First-principles data

| Compound | Case | Functional | Remark | Formation energy (charge -1) [eV] |
|---|---|---|---|---|
| interstitial Cl in amorphous InGaZnO4 of low density (4.75 g/cm³) | at a site where it rests at charge -1 as a chloride ion, with Cl bonded to In at 2.60 Å, Ga at 2.67 Å, Fermi level at the conduction band minimum, against ½Cl2 | HISS | a learned potential made the glass; not checked against measurements; one site in one model; includes a lasting rearrangement of the glass | -1.86 |